1. Na₄P₂Se₆ [Cmce]: r2SCAN+rVV10 mean Bader effective charge QB of Na 0.87 e, mean Bader effective charge QB of P 0.37 e, mean Bader effective charge QB of Se -0.70 e
2. BaSrCuGe₃ [Fmmm]: r2SCAN L* 71, CIE 1976 a* coordinate -1, CIE 1976 b* coordinate 0.00, CIELAB chroma C* 1
3. Pd₄InBi [C2/m]: r2SCAN Drude plasma energy ħΩ_p 5.45 eV, square root of the mean-square Fermi velocity 7.16 ×10⁵ m/s, bulk resistivity × electron mean free path 12.4 ×10⁻¹⁶ Ω m², lowest plasma frequency ωp 5.09 eV, maximum plasma frequency 5.85 eV, figure of merit ρλ along the optimal transport axis 10.8 ×10⁻¹⁶ Ω m²
4. Sr₂YPt₄Sn₃ [P4̄m2]: r2SCAN Sr 4d projected DOS at the Fermi level (states/eV per Sr atom) 0.37, Y 4d projected DOS at the Fermi level (states/eV per Y atom) 0.53, Pt 5d projected DOS at the Fermi level (states/eV per Pt atom) 0.22, Sn 5s projected DOS at the Fermi level (states/eV per Sn atom) 0.041, Sn 5p projected DOS at the Fermi level (states/eV per Sn atom) 0.44
5. diyttrium tritelluride [Fddd]: r2SCAN+rVV10 me* 0.34 mₑ
6. C₉H₁₈N₂O₄ [P2₁]: r2SCAN+rVV10 ratio of bulk to shear moduli (K/G) 2.42, longitudinal sound velocity 3.66 km/s, shear wave velocity 1.89 km/s, Debye velocity 2.11 km/s, characteristic Debye temperature Θ 307 K, minimal lattice thermal conductivity (k_min) 0.99 W/mK
7. CaNiCuAs₂ [I4̄m2]: r2SCAN Ca 3d projected DOS at the Fermi level (states/eV per Ca atom) 0.15, Ni 3d projected DOS at the Fermi level (states/eV per Ni atom) 0.52, Cu 3d projected DOS at the Fermi level (states/eV per Cu atom) 0.099, As 4s projected DOS at the Fermi level (states/eV per As atom) 0.026, As 4p projected DOS at the Fermi level (states/eV per As atom) 0.27
8. ordered Hg₀.₅Zn₀.₅Te [R3m]: HSE06 calculated minimum direct band gap 0.85 eV, calculated band gap with SOC 0.54 eV, calculated SOC-corrected minimum direct gap 0.54 eV
9. Na₁₇Al₅O₁₆ [Cm]: r2SCAN conduction-band effective mass along b 0.43 mₑ, electron effective mass at 11° from c* 0.44 mₑ, conduction-band effective mass at 11° from the a axis 0.45 mₑ
10. Tl2AgGaF6 [Fm-3m]: r2SCAN shifted to the HSE06 gap direct-transition absorption onset at α = 10 × 10⁴ cm⁻¹ 6.01 eV, α_direct at λ = 589 nm 0.00 per μm, photovoltaic efficiency limit of a 0.5 μm film from direct optical transitions 0.0 %
11. MoCuAl₂ [P4/mmm]: r2SCAN bulk modulus B 161 GPa
12. Mg₅MnSb₄ [P3m1]: r2SCAN+rVV10 me* 0.41 mₑ
13. Ag₂F₅ [P1̄]: HSE06 calculated energy gap 1.8 eV
14. BaLaGaS4 [P21/m]: r2SCAN+rVV10 electron density-of-states effective mass 0.70 mₑ, effective density of states in the conduction band at 300 K 1.5e+19 per cm³, energy offset of the second conduction band from the first 0.98 eV, mh 0.69 mₑ, hole DOS effective mass 1.4 mₑ, effective valence band density of states (300 K) 4.2e+19 per cm³
15. KGaBr4 [R3c]: r2SCAN+rVV10 EFG Vzz (K) -0.95 ×10²¹ V/m², asymmetry parameter η of the K EFG tensor 0.69, magnitude of the K quadrupole coupling constant 1.38 MHz, maximum potassium nuclear quadrupole resonance (NQR) frequency 0.746 MHz, EFG Vzz (Ga) -1.23 ×10²¹ V/m², asymmetry parameter η of the Ga EFG tensor 0.93
16. Ir₃PtGe₄ [Pm]: r2SCAN C44 77.9 GPa, C55 79.0 GPa, C66 82.4 GPa, C15 1.6 GPa, C25 0.4 GPa, C35 3.6 GPa
17. GaHTe [Cm]: r2SCAN + SOC spin-splitting energy ΔE (VB) 0.00 meV, spin splitting of the conduction band 35 meV, conduction band spin splitting parameter αc 0.82 eV Å
18. La₄YIn [P2₁/m]: r2SCAN C11 58.2 GPa, C12 22.7 GPa, C13 20.9 GPa, C22 55.8 GPa, C23 18.7 GPa, C33 62.9 GPa
19. Pd₆Al [R3̄m]: r2SCAN imaginary part of the interband dielectric function at 3 eV 10, imaginary part of the interband dielectric function at 5 eV 5.4
20. LaMg₆Si₂ [P4/mmm]: r2SCAN mean Bader effective charge QB of La 1.39 e, mean Bader effective charge QB of Mg 0.56 e, mean Bader effective charge QB of Si -2.38 e
21. Sr₂LaAl₉ [R3̄m]: r2SCAN magnitude of the La quadrupole coupling constant 23.4 MHz, maximum lanthanum nuclear quadrupole resonance (NQR) frequency 5.00 MHz
22. Y₂GaAs [Cmcm]: r2SCAN D(EF) 0.38 per eV per atom
23. Al₂(CN₂)₃ [R3̄c]: r2SCAN shear elastic modulus 58.4 GPa, E-modulus 149 GPa, Poisson's coefficient ν 0.28, mass density 2.47 g cm⁻³, K 95.2 GPa, universal anisotropy index (5G_V/GR + KV/KR − 6) 3.3
24. NbFe₂Ni [P4/mmm]: r2SCAN ħω_p (intraband, unscreened) 4.30 eV, unscreened plasma energy (minimum over polarisation directions) 4.22 eV, lowest plasmon frequency 15.61 eV, solar absorptance of an opaque sample 40 %, visible transmittance T_vis at a film thickness of 10 nm 10 %, bandwidth of hyperbolic dispersion 0.00 eV